crystal & space group & case & method & result & measured \\
\hline
Sr3Mn2RuO9 & P-3m1 & - & r²SCAN+U & mean Bader basin volume (Sr) 15.2 Å³; mean Bader basin volume (Mn) 6.9 Å³; mean Bader basin volume (Ru) 9.4 Å³; mean Bader basin volume (O) 11.8 Å³ & - \\
RbNa$_3$Cu$_2$P$_2$ & Pm, No. 6 & - & r²SCAN with spin–orbit coupling & valence spin splitting 0.00 meV; valence spin splitting coefficient α 0.11 eV Å; conduction spin splitting 0.00 meV; conduction spin splitting coefficient α 0.14 eV Å & - \\
Nb$_2$NiRh$_2$ & C2/m, No. 12 & - & r²SCAN & quadrupole coupling size (Ni) 9.53 MHz; highest NQR line (Ni) 5.37 MHz; field gradient Vzz (Rh) 1.38 ×10²¹ V/m²; field gradient's asymmetry (Rh) 0.84 & - \\
Ru$_2$Sn$_3$ & P$\bar{4}$c2, No. 116 & 119Sn Mössbauer spectrum & r²SCAN & mean isomer shift against CaSnO3 or SnO2 1.92 mm/s & - \\
BaPdSe$_2$ & Cmcm, No. 63 & - & r²SCAN with spin–orbit coupling & valence spin splitting 0.00 meV; valence spin splitting coefficient α 0.00 eV Å; conduction spin splitting 0.00 meV; conduction spin splitting coefficient α 0.00 eV Å & - \\
Ti$_5$Ir$_4$In & P4/mmm, No. 123 & - & r²SCAN & shear modulus 86.8 GPa; Young's modulus 225 GPa; Poisson ratio 0.29; density 11.8 g/cm³; hydrostatic bulk modulus 181 GPa; universal anisotropy index 0.28 & - \\
PbSe & P6$_3$mc, No. 186 & - & r²SCAN+rVV10 & electron density of states mass 0.50 m_e; effective density of conduction states at 300 K 9e+18 per cm³; distance to the next conduction band 1.50 eV; hole mass 0.30 m_e; hole density of states mass 0.84 m_e; effective density of valence states at 300 K 1.9e+19 per cm³ & PbSe (Fm-3m): hole mass 0.34 m_e (300 K) \\
AgBiO$_2$ & P2$_1$/m, No. 11 & - & r²SCAN+rVV10 & volume 16.8 Å³/atom & - \\
MnFeAl$_2$ & Pmm2, No. 25 & - & r²SCAN & mean Bader charge (Mn) -0.53 e; mean Bader charge (Fe) -0.90 e; mean Bader charge (Al) 0.72 e & - \\
AgPbICl$_2$ & P2$_1$/m, No. 11 & - & r²SCAN+rVV10 shifted to the HSE06 gap & refractive index at long wavelengths 2.22; electronic permittivity 4.91; refractive index at 589 nm 2.33; birefringence at long wavelengths 0.094; birefringence at 589 nm 0.119; Abbe number 14 & - \\
As$_2$O$_2$Cl$_6$ & P2$_1$/c, No. 14 & - & r²SCAN+rVV10 & elastic constant (C46) -0.4 GPa & - \\
Sc$_4$AuGeO & Cmcm, No. 63 & - & r²SCAN & colour CIELAB (L*) 73; colour CIELAB (a*) 0.00; colour CIELAB (b*) 4; colour CIELAB (C*) 4 & - \\
Hf2GaAl & Amm2 & - & r²SCAN & elastic constant (C11) 218 GPa; elastic constant (C12) 119 GPa; elastic constant (C13) 59.4 GPa; elastic constant (C22) 163 GPa; elastic constant (C23) 85.1 GPa; elastic constant (C33) 246 GPa & - \\
La$_{10}$In$_3$As$_3$ & P$\bar{6}$2m, No. 189 & - & r²SCAN & electrons per atom (filled shells, In 5p) 2.2; band centre from the Fermi level (filled shells, In 5p) -0.99 eV; electrons per atom (filled shells, As 4s) 1.5; band centre from the Fermi level (filled shells, As 4s) -10.49 eV; electrons per atom (filled shells, As 4p) 3.7; band centre from the Fermi level (filled shells, As 4p) -2.64 eV & - \\
C6H20CuNiO16 & P-1 & - & r²SCAN+U+rVV10 & electron mass (along [111]) 16 m_e & - \\
NpPtSb & F$\bar{4}$3m, No. 216 & - & r²SCAN & largest spin moment within a sphere 3.60 μB & - \\
SrNiSi$_3$ & I4mm, No. 107 & - & r²SCAN & wavelength (dip in reflectance) 580 nm; reflectance (dip in reflectance) 47 % & - \\
ZrTi$_2$Co$_2$ & Cmc2$_1$, No. 36 & - & r²SCAN & unscreened plasma energy of free electrons 2.32 eV; least unscreened plasma energy over polarisations 1.90 eV; lowest plasmon 15.87 eV; sunlight absorbed by an opaque piece 43 %; daylight through a 10 nm film 17 %; width of hyperbolic range 0.00 eV & - \\
ErPdSn & P$\bar{6}$2m, No. 189 & - & r²SCAN & nearest neighbours (Pd–Sn) 2.77 Å; nearest neighbours (Er–Pd) 3.01 Å & - \\
Ti$_6$WAl$_5$ & Cmmm, No. 65 & - & r²SCAN & energy of formation -0.35 eV/atom & - \\
Cs$_2$RbSn$_2$F$_7$ & C2/m, No. 12 & - & r²SCAN with spin–orbit coupling & valence spin splitting 0.00 meV; valence spin splitting coefficient α 0.00 eV Å; conduction spin splitting 0.00 meV; conduction spin splitting coefficient α 0.00 eV Å & - \\
MoNiGa & Imma, No. 74 & - & r²SCAN & mean Bader basin volume (Mo) 15.3 Å³; mean Bader basin volume (Ni) 11.7 Å³; mean Bader basin volume (Ga) 11.8 Å³ & - \\
Y$_2$Ag$_3$Sn & Fmmm, No. 69 & - & r²SCAN & reflectance (450 nm) 39 %; reflectance (550 nm) 48 %; reflectance (633 nm) 55 %; reflectance (650 nm) 56 % & - \\
LaRu$_2$PdGa$_4$ & R$\bar{3}$m, No. 166 & - & r²SCAN & plasma frequency 4.19 eV; rms Fermi velocity 4.76 ×10⁵ m/s; resistivity times mean free path 14.9 ×10⁻¹⁶ Ω m²; lowest plasma frequency 2.42 eV; highest plasma frequency 4.83 eV; resistivity times mean free path along best axis 11.8 ×10⁻¹⁶ Ω m² & - \\
Ti$_5$Sn$_2$P$_2$ & Cmce, No. 64 & - & r²SCAN & electrons per atom (filled shells, P 3p) 3.7; band centre from the Fermi level (filled shells, P 3p) -4.58 eV & - \\
Ti$_2$Pt$_2$GaBi & I$\bar{4}$2d, No. 122 & - & r²SCAN & bulk modulus 139 GPa & - \\
Y$_3$Cu$_6$Ga$_5$ & Immm, No. 71 & - & r²SCAN & elastic constant (C44) 47.3 GPa; elastic constant (C55) 55.7 GPa; elastic constant (C66) 54.9 GPa & - \\
YMg$_2$Au$_2$ & P2$_1$/m, No. 11 & - & r²SCAN & mean Bader basin volume (Y) 16.4 Å³; mean Bader basin volume (Mg) 7.5 Å³; mean Bader basin volume (Au) 36.9 Å³ & - \\
Y$_2$Au$_3$Zn$_2$ & Cmcm, No. 63 & - & r²SCAN & field gradient Vzz (Zn) -4.25 ×10²¹ V/m²; field gradient's asymmetry (Zn) 0.20; quadrupole coupling size (Zn) 12.5 MHz; highest NQR line (Zn) 3.73 MHz & - \\
Cu$_2$AlSeS$_2$ & Cc, No. 9 & - & r²SCAN & electrons per atom (filled shells, Cu 3d) 9.6; band centre from the Fermi level (filled shells, Cu 3d) -2.11 eV; electrons per atom (filled shells, Al 3p) 1.7; electrons per atom (filled shells, Se 4p) 4.7; band centre from the Fermi level (filled shells, Se 4p) -3.34 eV; electrons per atom (filled shells, S 3p) 4.9 & - \\
CoPdIrO$_6$ & P$\bar{3}$1c, No. 163 & - & r²SCAN+U & resistivity times mean free path along worst axis 764 ×10⁻¹⁶ Ω m²; spin polarisation of current 77 % & - \\
HfNbCAs & P6$_3$mc, No. 186 & - & r²SCAN & quadrupole coupling size (Nb) 17.1 MHz; highest NQR line (Nb) 2.84 MHz; field gradient Vzz (C) 0.12 ×10²¹ V/m²; field gradient's asymmetry (C) 0.00; field gradient Vzz (As) -3.97 ×10²¹ V/m²; field gradient's asymmetry (As) 0.00 & - \\